Calculated properties

freestanding Hf₀.₅Zr₀.₅O₂ membrane with (201) faces and 5 cation layers, derived from the antipolar orthorhombic Pbca polymorph, 10.0 x 5.2 x 5.1 Å reference cell for hkl, interleaved Hf and Zr planes, uncovered surfaces by one-shot HSE06 on r2SCAN+rVV10 orbitals and geometries (remark: not checked against measurements; it may have no barrier to the lower form; only metastable; the k-mesh can miss a band edge) => EA (bulk band edge, higher-vacuum-level surface) 2.13 eV, E_vac − E_CBM(bulk) at the face with the lower vacuum level 1.79 eV
self-supporting (110)-cut sheet of orthorhombic HfO₂ (polar space group Pmn2_1, No. 31) made up of 2 layers of cations, indices in the a, b, c = 3.4, 5.1, 3.8 Å setting, adsorbate-free by r2SCAN+rVV10 (remark: not checked against measurements; the k-mesh can miss a band edge) => mean electron affinity χ of the two faces, referenced to the bulk conduction band minimum 2.94 eV
a free-standing (011) film of 8 cation layers cut from antipolar orthorhombic (Pbca) ZrO2, indexed on a 10.1 × 5.3 × 5.1 Å cell, with 3 H2O taken up on each face per 74 Å² cell by r2SCAN+rVV10 (remark: not checked against measurements; sensitive to the arrangement of H; the k-mesh can miss a band edge) => EA (bulk band edge, higher-vacuum-level surface) 2.41 eV, E_vac − E_CBM(bulk) at the face with the lower vacuum level 2.39 eV